DFT results

RbHgScF6 in P312, #149, uniaxial strain ∥ [11-20]: +2.4% | SOGGA11-X | calculated lowest direct band-gap energy E_dir 7.697 eV